{"compound": "trigonal AcH2I", "space_group": "P-3m1, trigonal", "method": "hybrid DFT (HSE06)", "calculated bandgap energy [eV]": 3.51}
{"compound": "monoclinic Na4CuPd3O8", "space_group": "C2/m, monoclinic", "method": "r2SCAN+U", "mean Bader charge on sodium atoms [e]": 0.87, "mean Bader charge on copper atoms [e]": 1.11, "mean Bader charge on palladium atoms [e]": 1.25, "mean Bader charge on oxygen atoms [e]": -1.04}